Relaxed structures from a DFT study of interstitial H near the interface of Si2N2O on Si(001)

They can include metastable forms and reference structures, such as a clean host or a free molecule. Learned potentials proposed many of the starting structures, and made any amorphous part.

A periodic cell (H9N50O25Si161, net moment 1 μB), relaxed in r2SCAN:
245
Lattice="11.5491 0 0 0 11.5491 0 -0.0578 0.2343 28.0609" pbc="T T T"
O 7.359 7.486 0.095
N 11.334 0.229 0.158
N 3.504 3.33 0.373
Si 6.597 11.422 0.637
Si 9.48 3.907 0.718
Si 5.042 3.917 0.794
Si 1.384 0.323 0.897
Si 5.901 7.665 0.864
Si 1.362 7.765 0.907
Si 9.712 0.082 0.967
Si 10.475 7.803 0.989
Si 2.054 4.012 1.156
H 5.939 2.798 1.43
Si 1.896 9.802 2.044
Si 9.617 5.864 2.074
Si 5.961 9.658 2.118
Si 9.495 2.045 2.239
Si 5.568 5.766 2.205
Si 5.775 1.372 2.349
Si 9.759 9.667 2.253
Si 1.639 2.077 2.418
Si 1.907 5.979 2.369
Si 7.645 5.788 3.446
Si 3.899 9.764 3.376
Si 3.753 1.977 3.511
Si 7.64 1.915 3.638
Si 11.46 5.772 3.605
Si 7.793 9.6 3.575
Si 0.091 9.745 3.62
Si 11.326 2.036 3.741
Si 3.8 5.941 3.706
Si 3.829 0.062 4.873
Si 3.798 3.912 4.902
Si 7.649 3.903 4.891
Si 7.672 7.685 4.913
Si 11.524 7.763 4.924
Si 3.848 7.91 4.925
Si 11.511 0.072 5.018
Si 7.722 11.532 4.955
Si 11.458 3.941 5.051
Si 1.928 0.076 6.298
Si 5.754 0.057 6.255
Si 1.9 3.908 6.295
Si 5.726 3.933 6.255
Si 9.522 3.921 6.337
Si 9.594 7.735 6.303
Si 1.91 7.783 6.287
Si 5.755 7.798 6.301
Si 9.597 11.568 6.366
Si 5.754 2.003 7.612
Si 1.913 5.833 7.633
Si 5.724 5.839 7.64
Si 1.912 1.998 7.658
Si 9.576 1.984 7.673
Si 9.574 5.827 7.693
Si 1.89 9.702 7.66
Si 5.753 9.722 7.665
Si 9.58 9.653 7.705
Si 3.84 2.022 8.996
Si 7.649 2.003 9.017
Si 11.523 1.999 9.004
Si -0.008 5.799 8.998
Si 3.811 5.815 9.017
Si 7.638 5.83 9.031
Si -0.019 9.68 9.036
Si 3.823 9.711 9.023
Si 7.651 9.717 9.058
Si -0.002 7.717 10.339
Si 3.82 7.751 10.335
Si 3.831 0.125 10.367
Si 7.654 0.116 10.411
Si 11.525 0.09 10.369
Si -0.013 3.896 10.408
Si 3.811 3.902 10.42
Si 7.655 3.899 10.417
Si 7.637 7.761 10.363
Si 9.605 7.731 11.644
Si 9.609 0.106 11.731
Si 1.909 0.163 11.725
Si 5.715 7.723 11.713
Si 1.915 7.753 11.702
Si 5.722 0.127 11.775
Si 1.89 3.897 11.82
Si 5.729 3.88 11.795
Si 9.604 3.892 11.769
Si 1.904 9.741 12.955
Si 5.692 9.675 12.989
Si 9.62 9.657 12.953
Si 5.745 5.813 13.12
Si 1.921 5.868 13.121
Si 9.57 5.86 13.063
Si 9.652 1.981 13.182
Si 1.887 1.995 13.264
Si 5.718 2.01 13.258
Si 7.664 9.544 14.209
Si 3.77 9.699 14.34
Si -0.001 9.826 14.28
Si 11.491 5.992 14.391
Si 7.73 1.94 14.532
Si 3.85 5.801 14.514
Si 7.675 5.777 14.475
Si 3.787 1.988 14.71
Si 11.514 2.04 14.693
Si 7.658 11.369 15.596
Si 3.779 7.806 15.721
Si 7.599 7.751 15.737
Si -0.019 7.998 15.667
Si 7.822 3.889 15.907
Si 0.001 4.19 15.85
Si 3.797 11.445 15.91
Si 11.439 11.495 15.941
Si 3.807 4.004 16.09
Si 9.561 8.222 16.908
Si 5.845 10.696 16.896
Si 1.857 7.87 17.081
Si 5.651 8.182 17.063
Si 5.897 3.676 17.226
Si 9.368 11.121 17.166
Si 9.74 4.418 17.324
Si 1.799 4.648 17.326
Si 1.828 11.111 17.255
O 9.292 1.014 17.996
N 1.692 6.307 18.03
N 1.909 9.451 17.979
N 9.106 9.591 18.053
N 6.088 2.201 18.263
H 10.084 3.351 18.288
O 5.319 7.276 18.435
O 1.49 3.514 18.494
Si 9.773 6.582 18.463
N 1.935 0.668 18.601
N 6.309 4.701 18.624
Si 6.159 0.503 18.722
N 8.263 7.154 19.091
Si 1.731 2.212 19.417
Si 5.505 5.985 19.423
Si 8.856 1.468 19.479
Si 6.646 3.271 19.505
Si 8.303 8.849 19.475
N 11.025 7.047 19.645
N 4.862 11.22 19.605
Si 3.32 0.35 19.707
Si 1.12 6.558 19.683
Si 1.658 9.459 19.682
N 7.506 0.485 19.868
H 7.921 6.674 19.919
O 6.82 9.391 19.926
N 3.377 2.059 19.961
N 8.247 3.026 19.965
N 4.111 5.144 20.001
O 0.079 9.66 20.023
N 2.11 7.915 20.34
O 10.132 1.178 20.437
N 2.521 10.635 20.602
Si 4.122 3.419 20.662
Si 10.851 8.405 20.718
Si 5.517 10.017 20.744
O 5.715 3.127 20.845
N 1.343 5.317 20.788
O 6.276 6.481 20.83
N 0.817 2.492 20.939
N 9.231 8.785 20.942
Si 3.002 5.478 21.247
N 4.729 8.597 21.43
Si 7.501 0.342 21.583
Si 10.852 2.074 21.586
Si 8.439 3.273 21.68
O 10.052 3.503 21.784
Si 1.347 3.905 21.787
Si 3.078 8.135 21.808
N 3.064 3.882 21.88
N 6.035 11.141 21.984
H 7.699 4.445 22.127
Si 5.912 7.463 22.102
O -0.013 8.205 22.183
Si 2.425 10.785 22.275
N 8.725 10.983 22.325
N 8.045 1.776 22.483
N 3.055 6.588 22.522
Si 8.689 9.3 22.477
O 3.617 0.191 22.709
N 7.163 8.5 22.738
O 1.079 11.428 22.842
N 2.598 9.268 22.988
Si 5.137 0.33 23.21
N 10.759 1.429 23.209
Si 9.146 0.721 23.397
N 5.177 2.041 23.385
H 6.053 2.543 23.41
N 0.811 4.259 23.439
N 5.386 6.395 23.458
H 6.76 8.874 23.599
Si 11.108 8.081 23.742
O 7.963 6.105 23.845
Si 0.818 1.092 23.887
N 10.548 6.503 23.932
N 9.739 9.127 23.909
N 2.208 2.129 23.963
Si 3.782 5.981 23.993
Si 3.88 2.611 24.3
N 3.504 4.32 24.449
Si 11.321 5.103 24.423
Si 6.544 5.971 24.588
Si 2.197 9.368 24.643
Si 1.896 3.683 24.674
Si 9.218 5.959 24.812
N 0.886 8.221 24.847
N 5.402 11.354 24.807
N 8.524 11.57 24.889
N 9.868 4.364 25.01
H 1.78 10.703 24.951
H 5.21 10.409 25.111
O 6.602 4.448 25.152
Si 9.207 10.037 25.272
N 3.216 6.791 25.413
O 0.573 0.727 25.451
O 3.458 9.307 25.739
O 6.439 7.083 25.782
N 0.676 5.531 25.875
Si 1.517 6.986 25.876
N 4.132 2.074 25.973
Si 5.42 0.966 26.067
N 6.861 1.954 26.143
O 8.072 9.19 26.092
O 8.927 6.692 26.235
Si 8.266 0.983 26.346
N 9.796 1.752 26.308
N 1.638 3.242 26.343
O 10.42 10.496 26.266
Si 9.751 3.445 26.438
Si 10.978 0.485 26.535
Si 6.875 3.633 26.552
Si 7.702 7.704 26.597
Si 3.554 7.954 26.652
Si 2.942 2.424 27.142
Si 0.79 4.418 27.262
N 8.35 3.891 27.358
N 1.994 7.673 27.394
O 5.467 11.641 27.449
O 5.736 4.317 27.45
H 10.016 8.19 27.639
N 10.774 3.988 27.693
O 4.723 8.039 27.73
O 2.417 1.014 27.801
N 8.179 0.249 27.956

A periodic cell (H9N50O25Si161, charge -1), relaxed in r2SCAN:
245
Lattice="11.5491 0 0 0 11.5491 0 -0.0578 0.2343 28.0609" pbc="T T T"
O 7.366 7.529 0.102
N 11.316 0.238 0.167
N 3.454 3.283 0.214
Si 9.486 3.924 0.735
Si 6.537 11.506 0.687
Si 1.379 0.324 0.881
Si 5.909 7.658 0.891
Si 1.379 7.759 0.922
Si 9.695 0.108 0.986
Si 4.968 3.672 1.048
Si 10.493 7.812 1
Si 2.125 3.99 1.11
Si 1.909 9.807 2.038
Si 5.83 1.788 2.121
Si 9.649 5.879 2.099
Si 5.963 9.671 2.099
Si 5.676 5.733 2.168
Si 9.534 2.071 2.26
Si 1.97 5.959 2.344
Si 9.763 9.683 2.254
Si 1.701 2.075 2.401
H 3.999 3.749 2.355
Si 3.907 9.773 3.386
Si 3.835 1.958 3.482
Si 7.676 5.857 3.461
Si 7.634 1.995 3.595
Si 11.521 5.777 3.589
Si 7.79 9.634 3.572
Si 0.104 9.753 3.616
Si 11.387 2.043 3.729
Si 3.891 5.935 3.667
Si 7.711 0.046 4.918
Si 3.83 0.066 4.88
Si 3.857 3.897 4.882
Si 7.684 3.957 4.892
Si 7.707 7.727 4.93
Si 0.006 7.766 4.915
Si 3.88 7.898 4.902
Si 11.526 0.082 5.013
Si 11.502 3.949 5.042
Si 1.94 0.072 6.299
Si 5.759 0.067 6.252
Si 9.593 0.052 6.337
Si 1.951 3.908 6.276
Si 9.559 3.943 6.326
Si 5.761 3.95 6.261
Si 1.945 7.796 6.27
Si 5.779 7.816 6.298
Si 9.628 7.765 6.304
Si 1.935 2.003 7.649
Si 5.776 2.015 7.607
Si 1.948 5.839 7.614
Si 5.752 5.856 7.639
Si 9.596 2.006 7.663
Si 9.602 5.846 7.685
Si 1.908 9.704 7.66
Si 5.775 9.735 7.664
Si 9.598 9.686 7.693
Si -0.005 2.008 8.995
Si 3.861 2.029 8.991
Si 7.671 2.011 9.012
Si 0.022 5.81 8.984
Si 3.835 5.827 9.012
Si 7.665 5.844 9.027
Si -0.004 9.697 9.031
Si 3.842 9.723 9.02
Si 7.672 9.726 9.055
Si 0.013 7.727 10.328
Si 3.836 7.761 10.332
Si -0.005 0.103 10.366
Si 3.848 0.134 10.366
Si 7.673 0.125 10.407
Si 0.006 3.906 10.397
Si 3.828 3.911 10.414
Si 7.673 3.909 10.41
Si 7.658 7.771 10.361
Si 9.624 7.733 11.642
Si 9.625 0.111 11.729
Si 1.924 0.171 11.725
Si 5.731 7.73 11.708
Si 1.928 7.765 11.695
Si 5.739 0.133 11.772
Si 1.905 3.905 11.814
Si 5.745 3.887 11.79
Si 9.622 3.899 11.763
Si 9.634 9.661 12.95
Si 1.913 9.748 12.955
Si 5.704 9.681 12.986
Si 5.757 5.82 13.116
Si 1.93 5.878 13.116
Si 9.583 5.863 13.061
Si 9.665 1.987 13.179
Si 1.898 2.003 13.263
Si 5.73 2.016 13.255
Si 7.675 9.544 14.205
Si 3.78 9.703 14.339
Si 0.008 9.831 14.281
Si 11.501 5.995 14.391
Si 7.742 1.942 14.529
Si 3.859 5.807 14.509
Si 7.686 5.778 14.473
Si -0.025 2.045 14.693
Si 3.797 1.991 14.709
Si 7.663 11.369 15.591
Si 3.782 7.809 15.721
Si 7.604 7.752 15.735
Si -0.016 8.002 15.668
Si 7.826 3.89 15.908
Si 0.006 4.194 15.851
Si 3.801 11.446 15.911
Si 11.442 11.498 15.943
Si 3.811 4.01 16.084
Si 9.561 8.224 16.911
Si 5.85 10.695 16.893
Si 1.858 7.871 17.082
Si 5.654 8.179 17.065
Si 5.896 3.676 17.223
Si 9.367 11.121 17.166
Si 9.743 4.421 17.326
Si 1.804 4.648 17.326
Si 1.829 11.108 17.259
O 9.28 1.015 17.993
N 1.69 6.308 18.027
N 1.908 9.449 17.983
N 9.105 9.593 18.055
N 6.078 2.197 18.258
H 10.089 3.354 18.289
O 5.32 7.271 18.436
O 1.502 3.506 18.487
Si 9.771 6.585 18.467
N 1.929 0.66 18.606
N 6.306 4.699 18.621
Si 6.151 0.497 18.721
N 8.261 7.156 19.095
Si 1.727 2.206 19.42
Si 5.499 5.979 19.428
Si 8.844 1.462 19.479
Si 6.638 3.268 19.499
Si 8.302 8.852 19.482
N 11.021 7.053 19.645
N 4.855 11.207 19.597
Si 3.315 0.341 19.713
Si 1.115 6.56 19.681
Si 1.659 9.455 19.688
N 7.494 0.479 19.867
H 7.913 6.676 19.92
O 6.816 9.383 19.933
N 3.372 2.048 19.966
N 8.237 3.02 19.958
N 4.104 5.137 19.995
O 0.081 9.658 20.032
N 2.109 7.91 20.339
O 10.119 1.167 20.431
N 2.524 10.627 20.61
Si 4.114 3.411 20.665
Si 10.848 8.405 20.729
Si 5.507 10.004 20.748
O 5.708 3.126 20.838
N 1.332 5.313 20.774
O 6.269 6.468 20.836
N 0.798 2.492 20.925
N 9.229 8.794 20.946
Si 2.991 5.47 21.241
N 4.73 8.58 21.434
Si 7.483 0.337 21.586
Si 10.838 2.068 21.579
Si 8.424 3.269 21.676
O 10.036 3.497 21.771
Si 1.324 3.904 21.782
Si 3.077 8.121 21.813
N 3.043 3.875 21.866
N 6.018 11.131 21.98
H 7.687 4.446 22.115
Si 5.907 7.439 22.122
O -0.025 8.193 22.193
Si 2.414 10.767 22.287
N 8.702 10.981 22.334
N 8.027 1.774 22.477
N 3.049 6.573 22.518
Si 8.682 9.297 22.488
O 3.604 11.712 22.742
N 7.175 8.459 22.757
O 1.054 11.405 22.828
N 2.59 9.247 22.989
Si 5.132 0.318 23.221
N 10.738 1.421 23.196
N 5.146 2.034 23.346
Si 9.124 0.723 23.405
H 6.023 2.531 23.425
N 0.776 4.272 23.418
N 5.37 6.377 23.478
H 6.827 8.742 23.675
Si 11.095 8.081 23.758
Si 0.789 1.071 23.874
N 2.164 2.119 23.912
O 7.915 6.028 23.889
N 10.509 6.51 23.944
N 9.735 9.144 23.916
Si 3.76 5.96 24
Si 3.841 2.588 24.269
N 3.461 4.298 24.429
Si 11.301 5.112 24.429
Si 1.85 3.662 24.647
Si 6.498 5.967 24.651
Si 2.206 9.354 24.652
Si 9.19 5.946 24.835
N 5.441 11.356 24.809
N 0.88 8.22 24.852
H 1.81 10.701 24.939
N 8.515 11.587 24.901
N 9.857 4.361 25.023
H 5.32 10.398 25.107
O 6.482 4.495 25.313
Si 9.198 10.056 25.28
O 0.536 0.685 25.427
N 3.208 6.779 25.416
O 3.469 9.287 25.739
O 6.419 7.152 25.774
N 4.08 2.02 25.911
N 0.666 5.535 25.869
Si 1.511 6.982 25.886
Si 5.405 0.971 26.073
O 8.057 9.213 26.085
N 6.84 1.968 26.151
O 8.9 6.707 26.242
N 9.781 1.754 26.322
N 1.544 3.195 26.283
O 10.394 10.499 26.293
Si 8.241 1.001 26.373
Si 10.963 0.49 26.545
Si 9.737 3.449 26.459
Si 7.689 7.734 26.606
Si 6.819 3.626 26.681
Si 3.559 7.939 26.665
Si 2.885 2.394 27.075
Si 0.788 4.404 27.255
N 8.348 3.894 27.385
N 1.991 7.677 27.395
O 5.438 11.666 27.468
H 10.032 8.184 27.648
O 2.36 0.97 27.729
N 10.767 4.004 27.699
O 5.737 4.16 27.695
O 4.716 8.022 27.755
N 8.139 0.297 28.002

A periodic cell (H9N50O25Si161, net moment 1 μB), relaxed in r2SCAN:
245
Lattice="11.5491 0 0 0 11.5491 0 -0.0578 0.2343 28.0609" pbc="T T T"
O 7.386 7.522 0.083
N 11.299 0.233 0.165
N 3.419 3.247 0.312
Si 9.441 3.941 0.717
Si 6.522 11.479 0.667
Si 1.356 0.304 0.882
Si 4.998 3.624 0.876
Si 5.93 7.627 0.858
Si 1.381 7.752 0.911
Si 9.678 0.106 0.98
Si 10.495 7.812 0.998
Si 2.034 3.983 1.119
H 6.882 4.745 1.535
Si 1.903 9.794 2.038
Si 5.786 1.8 2.111
Si 5.773 5.667 2.14
Si 9.646 5.891 2.104
Si 5.968 9.637 2.103
Si 9.508 2.08 2.234
Si 1.975 5.952 2.341
Si 9.762 9.684 2.251
Si 1.656 2.058 2.404
Si 3.907 9.742 3.374
Si 3.793 1.887 3.485
Si 7.612 2.035 3.578
Si 11.522 5.778 3.593
Si 3.905 5.861 3.645
Si 7.733 5.937 3.556
Si 7.797 9.65 3.578
Si 0.1 9.751 3.616
Si 11.345 2.041 3.733
Si 7.703 0.073 4.903
Si 3.857 3.85 4.866
Si 7.69 3.979 4.899
Si 0.017 7.768 4.916
Si 3.92 7.853 4.877
Si 3.833 11.573 4.889
Si 11.516 0.08 5.01
Si 11.494 3.947 5.039
Si 7.738 7.79 4.997
Si 1.968 7.771 6.25
Si 1.932 0.069 6.294
Si 5.766 0.07 6.255
Si 9.585 0.062 6.333
Si 1.946 3.893 6.262
Si 5.763 3.943 6.252
Si 9.563 3.948 6.336
Si 5.787 7.817 6.316
Si 9.665 7.783 6.337
Si 1.941 1.997 7.647
Si 5.778 2.016 7.61
Si 1.959 5.824 7.604
Si 5.751 5.847 7.639
Si 1.925 9.691 7.644
Si 9.599 2.008 7.666
Si 9.608 5.85 7.694
Si 5.773 9.739 7.671
Si 9.61 9.706 7.706
Si 0 2.007 8.994
Si 3.863 2.029 8.993
Si 7.674 2.011 9.013
Si 0.033 5.805 8.981
Si 3.837 5.823 9.013
Si 7.667 5.838 9.027
Si 0.015 9.701 9.026
Si 3.843 9.726 9.024
Si 7.676 9.727 9.056
Si 0.021 7.727 10.32
Si 3.838 7.76 10.33
Si 0.009 0.103 10.366
Si 3.851 0.136 10.369
Si 7.677 0.124 10.408
Si 0.013 3.904 10.397
Si 3.832 3.91 10.416
Si 7.677 3.906 10.412
Si 7.658 7.769 10.358
Si 9.629 7.731 11.633
Si 9.633 0.109 11.723
Si 1.932 0.175 11.729
Si 5.734 7.729 11.706
Si 1.931 7.765 11.694
Si 5.744 0.133 11.772
Si 1.91 3.904 11.816
Si 5.749 3.886 11.791
Si 9.628 3.897 11.761
Si 9.638 9.658 12.943
Si 1.918 9.749 12.952
Si 5.707 9.68 12.983
Si 5.76 5.819 13.114
Si 1.934 5.878 13.114
Si 9.588 5.863 13.056
Si 9.671 1.985 13.175
Si 1.904 2.005 13.266
Si 5.734 2.015 13.255
Si 7.679 9.543 14.2
Si 3.784 9.703 14.336
Si 0.011 9.83 14.277
Si 11.504 5.996 14.387
Si 7.747 1.941 14.525
Si 3.863 5.807 14.507
Si 7.69 5.778 14.468
Si -0.021 2.044 14.691
Si 3.802 1.992 14.709
Si 7.668 11.368 15.587
Si 3.786 7.808 15.716
Si 7.608 7.751 15.73
Si -0.012 8.002 15.664
Si 0.008 4.194 15.847
Si 7.831 3.89 15.904
Si 3.805 11.446 15.907
Si 11.445 11.497 15.938
Si 3.814 4.01 16.082
Si 9.566 8.224 16.905
Si 5.854 10.693 16.888
Si 1.863 7.871 17.077
Si 5.658 8.179 17.059
Si 5.9 3.676 17.219
Si 9.371 11.121 17.162
Si 9.746 4.42 17.322
Si 1.805 4.649 17.322
Si 1.833 11.108 17.252
O 9.284 1.014 17.99
N 1.693 6.309 18.024
N 1.913 9.449 17.976
N 9.107 9.592 18.049
N 6.081 2.198 18.254
H 10.09 3.352 18.285
O 5.322 7.272 18.43
O 1.5 3.508 18.484
Si 9.773 6.584 18.461
N 1.931 0.661 18.599
N 6.308 4.698 18.619
Si 6.153 0.499 18.715
N 8.262 7.156 19.086
Si 1.729 2.207 19.412
Si 5.503 5.98 19.421
Si 8.847 1.463 19.474
Si 6.639 3.267 19.498
Si 8.302 8.851 19.473
N 11.022 7.05 19.641
N 4.855 11.21 19.592
Si 3.316 0.344 19.707
Si 1.116 6.56 19.676
Si 1.658 9.457 19.68
N 7.495 0.481 19.863
H 7.915 6.675 19.912
O 6.817 9.386 19.924
N 3.373 2.052 19.959
N 8.24 3.021 19.956
N 4.107 5.139 19.995
O 0.079 9.66 20.018
N 2.107 7.913 20.337
O 10.12 1.168 20.431
N 2.52 10.63 20.605
Si 4.116 3.413 20.658
Si 10.849 8.408 20.717
Si 5.509 10.008 20.737
O 5.709 3.122 20.839
N 1.336 5.313 20.772
O 6.273 6.473 20.829
N 0.804 2.488 20.924
N 9.229 8.791 20.939
Si 2.994 5.472 21.238
N 4.726 8.585 21.425
Si 7.484 0.34 21.579
Si 10.841 2.069 21.576
Si 8.428 3.271 21.672
O 10.04 3.498 21.772
Si 1.332 3.902 21.773
Si 3.075 8.127 21.806
N 3.05 3.876 21.869
N 6.018 11.135 21.976
H 7.691 4.447 22.114
Si 5.907 7.45 22.104
O -0.016 8.207 22.182
Si 2.413 10.773 22.279
N 8.703 10.982 22.328
N 8.027 1.777 22.475
N 3.044 6.578 22.516
Si 8.682 9.299 22.476
N 7.164 8.481 22.742
O 3.599 11.731 22.723
O 1.056 11.402 22.84
N 2.601 9.256 22.99
Si 5.125 0.318 23.211
N 10.74 1.423 23.197
Si 9.125 0.724 23.395
N 5.153 2.03 23.373
H 6.028 2.537 23.414
N 0.786 4.263 23.418
N 5.37 6.386 23.462
H 6.773 8.836 23.616
Si 11.102 8.086 23.743
Si 0.789 1.072 23.877
N 2.17 2.117 23.936
O 7.932 6.066 23.859
N 10.527 6.509 23.922
N 9.736 9.139 23.906
Si 3.763 5.963 23.989
Si 3.845 2.591 24.28
N 3.47 4.301 24.438
Si 11.303 5.107 24.409
Si 6.513 5.965 24.608
Si 2.211 9.36 24.649
Si 1.858 3.667 24.651
Si 9.202 5.957 24.808
N 0.882 8.225 24.847
N 5.404 11.34 24.804
N 8.513 11.582 24.892
N 9.854 4.364 25.004
H 1.818 10.706 24.953
H 5.225 10.39 25.103
O 6.524 4.462 25.212
Si 9.194 10.048 25.265
O 0.53 0.696 25.435
N 3.206 6.774 25.41
O 3.473 9.282 25.744
O 6.427 7.099 25.783
N 4.075 2.031 25.941
N 0.661 5.534 25.86
Si 1.509 6.983 25.872
Si 5.386 0.954 26.062
N 6.827 1.946 26.135
O 8.046 9.205 26.066
O 8.923 6.711 26.222
N 9.765 1.756 26.328
N 1.559 3.211 26.306
O 10.382 10.496 26.291
Si 8.232 0.987 26.359
Si 9.719 3.453 26.439
Si 10.949 0.486 26.539
Si 6.827 3.614 26.587
Si 7.699 7.72 26.581
Si 3.559 7.926 26.656
Si 2.867 2.375 27.095
Si 0.755 4.412 27.24
N 8.318 3.902 27.353
N 1.992 7.667 27.39
O 5.677 4.175 27.534
O 5.42 11.646 27.459
H 10.04 8.178 27.644
O 2.35 0.953 27.743
N 10.735 4.022 27.687
O 4.717 7.988 27.752
N 8.118 0.288 27.996

A periodic cell (H9N50O25Si161, charge +1), relaxed in r2SCAN:
245
Lattice="11.5491 0 0 0 11.5491 0 -0.0578 0.2343 28.0609" pbc="T T T"
N 3.569 3.261 0.124
O 7.339 7.643 0.122
N 11.325 0.27 0.166
H 5.064 5.644 0.195
Si 5.243 3.366 0.481
Si 6.539 0.076 0.669
Si 9.479 3.935 0.785
Si 1.386 0.318 0.867
O 5.419 5.071 0.906
Si 1.379 7.773 0.916
Si 5.916 7.928 0.908
Si 9.698 0.144 0.971
Si 2.192 3.983 1.031
Si 10.5 7.841 0.992
Si 1.904 9.818 2.036
Si 9.688 5.906 2.096
Si 5.948 9.87 2.131
Si 5.839 1.911 2.164
Si 9.768 9.716 2.233
Si 9.564 2.085 2.274
Si 1.996 5.947 2.299
Si 1.742 2.093 2.355
Si 5.739 6.121 2.365
Si 3.886 9.812 3.396
Si 3.832 1.951 3.494
Si 7.775 5.874 3.515
Si 7.677 2.04 3.615
Si 0.007 5.778 3.583
Si 7.804 9.673 3.56
Si 0.102 9.775 3.609
Si 11.432 2.076 3.714
Si 3.851 5.941 3.698
Si 3.845 0.086 4.905
Si 7.718 0.072 4.922
Si 3.875 3.9 4.881
Si 7.709 3.975 4.93
Si 0.027 7.784 4.897
Si 7.715 7.778 4.943
Si 3.892 7.93 4.914
Si 0 0.11 4.997
Si 11.52 3.965 5.046
Si 1.943 0.104 6.306
Si 5.778 0.087 6.267
Si 9.614 0.086 6.326
Si 1.962 3.923 6.277
Si 5.775 3.964 6.268
Si 9.589 3.961 6.347
Si 1.949 7.815 6.274
Si 5.788 7.83 6.309
Si 9.653 7.783 6.299
Si 5.785 2.032 7.622
Si 1.964 5.855 7.615
Si 5.756 5.868 7.648
Si 1.946 2.026 7.661
Si 9.609 2.021 7.674
Si 9.615 5.87 7.691
Si 1.925 9.726 7.66
Si 9.614 9.711 7.68
Si 5.782 9.75 7.673
Si 0.004 2.024 9.005
Si 3.869 2.043 9.003
Si 7.683 2.026 9.02
Si 0.035 5.825 8.985
Si 3.842 5.839 9.021
Si 7.675 5.854 9.03
Si 0.008 9.715 9.025
Si 3.851 9.735 9.029
Si 7.688 9.74 9.049
Si 0.023 7.743 10.324
Si 3.842 7.773 10.338
Si 0.004 0.114 10.37
Si 3.855 0.145 10.374
Si 7.681 0.133 10.408
Si 0.012 3.922 10.403
Si 3.834 3.924 10.423
Si 7.68 3.921 10.417
Si 7.665 7.784 10.358
Si 9.631 7.741 11.638
Si 9.632 0.118 11.73
Si 1.93 0.178 11.73
Si 5.739 7.738 11.708
Si 1.932 7.774 11.698
Si 5.747 0.139 11.775
Si 1.909 3.913 11.82
Si 5.751 3.895 11.796
Si 9.628 3.908 11.768
Si 9.636 9.665 12.949
Si 5.706 9.686 12.987
Si 1.916 9.753 12.958
Si 5.762 5.828 13.118
Si 1.932 5.886 13.117
Si 9.586 5.872 13.062
Si 9.669 1.992 13.181
Si 1.9 2.009 13.265
Si 5.734 2.02 13.258
Si 7.676 9.542 14.203
Si 3.783 9.704 14.341
Si 0.008 9.832 14.282
Si 11.503 5.998 14.392
Si 7.745 1.943 14.53
Si 3.861 5.812 14.508
Si 7.689 5.78 14.475
Si -0.023 2.045 14.694
Si 3.798 1.992 14.709
Si 7.662 11.367 15.588
Si 3.782 7.809 15.725
Si 7.6 7.752 15.737
Si -0.018 8.002 15.669
Si 0.004 4.193 15.849
Si 7.826 3.89 15.909
Si 3.796 11.446 15.911
Si 11.439 11.497 15.943
Si 3.809 4.012 16.077
Si 9.558 8.222 16.909
Si 5.846 10.688 16.884
Si 1.856 7.869 17.082
Si 5.652 8.175 17.072
Si 5.889 3.678 17.219
Si 9.363 11.116 17.163
Si 9.742 4.415 17.325
Si 1.803 4.644 17.322
Si 1.822 11.101 17.26
O 9.272 1.015 17.981
N 1.691 6.304 18.024
N 1.899 9.444 17.989
N 9.103 9.589 18.057
N 6.063 2.196 18.254
H 10.091 3.348 18.288
O 1.508 3.501 18.484
Si 9.765 6.577 18.46
O 5.319 7.276 18.451
N 1.922 0.649 18.611
N 6.292 4.698 18.622
Si 6.141 0.493 18.706
N 8.257 7.147 19.096
Si 1.723 2.199 19.413
Si 5.492 5.976 19.435
Si 8.831 1.46 19.463
Si 6.622 3.264 19.495
Si 8.301 8.843 19.48
N 11.019 7.05 19.634
N 4.848 11.193 19.584
Si 3.311 0.332 19.709
Si 1.112 6.557 19.671
Si 1.658 9.448 19.695
N 7.484 0.473 19.853
N 8.224 3.017 19.947
H 7.915 6.666 19.924
O 6.816 9.369 19.943
N 3.364 2.037 19.973
N 4.092 5.133 19.998
O 0.087 9.649 20.069
N 2.112 7.901 20.342
O 10.103 1.162 20.422
N 2.531 10.618 20.62
Si 4.1 3.408 20.659
Si 10.843 8.386 20.731
Si 5.496 9.987 20.731
O 5.696 3.123 20.84
N 1.32 5.313 20.773
N 0.787 2.489 20.918
O 6.253 6.446 20.861
N 9.226 8.784 20.949
Si 2.978 5.465 21.239
N 4.732 8.568 21.455
Si 7.471 0.326 21.565
Si 10.824 2.068 21.558
Si 8.412 3.268 21.659
O 10.024 3.495 21.767
Si 1.303 3.905 21.768
Si 3.075 8.112 21.813
N 3.026 3.869 21.868
N 6.007 11.114 21.964
H 7.676 4.442 22.11
Si 5.905 7.42 22.146
O -0.043 8.127 22.199
Si 2.404 10.751 22.292
N 8.68 10.969 22.331
N 8.011 1.768 22.46
N 3.039 6.563 22.523
Si 8.677 9.285 22.485
N 7.201 8.397 22.796
O 1.041 11.379 22.837
O 3.586 11.682 22.8
N 2.573 9.229 22.997
Si 5.131 0.293 23.203
N 10.726 1.418 23.177
N 5.137 2.011 23.325
H 6.004 2.529 23.297
Si 9.115 0.723 23.373
N 0.74 4.278 23.421
N 5.348 6.377 23.534
H 6.868 8.667 23.723
Si 0.768 1.064 23.848
Si 11.073 8.053 23.759
N 2.139 2.118 23.89
N 9.746 9.152 23.915
Si 3.734 5.949 23.997
O 7.816 5.853 24.039
N 10.435 6.5 23.987
Si 3.817 2.583 24.205
N 3.437 4.286 24.424
Si 11.255 5.099 24.438
Si 1.827 3.655 24.623
Si 2.187 9.334 24.652
Si 6.405 6.003 24.782
N 0.869 8.182 24.849
N 5.471 11.329 24.791
Si 9.142 5.925 24.907
N 8.547 11.599 24.89
H 1.766 10.666 24.977
N 9.829 4.354 25.085
H 5.332 10.372 25.086
Si 9.236 10.077 25.268
O 0.534 0.708 25.416
N 3.198 6.743 25.449
O 6.207 4.668 25.697
O 3.469 9.272 25.748
O 6.395 7.298 25.786
N 4.076 2.002 25.857
N 0.641 5.518 25.881
Si 1.492 6.962 25.891
Si 5.417 0.968 26.01
N 6.856 1.977 26.06
O 8.101 9.27 26.116
Si 8.249 1.01 26.334
N 1.536 3.175 26.275
O 8.846 6.717 26.301
O 10.416 10.519 26.304
N 9.778 1.772 26.35
Si 10.97 0.513 26.538
Si 9.689 3.454 26.512
Si 7.688 7.811 26.624
Si 3.538 7.928 26.667
Si 6.721 3.544 26.804
Si 2.871 2.34 27.006
Si 0.766 4.378 27.235
N 1.972 7.677 27.396
N 8.282 3.886 27.47
O 5.435 11.746 27.462
H 10.055 8.183 27.633
O 2.376 0.947 27.716
N 10.746 4.019 27.735
O 4.674 7.896 27.822
N 8.125 0.36 27.999
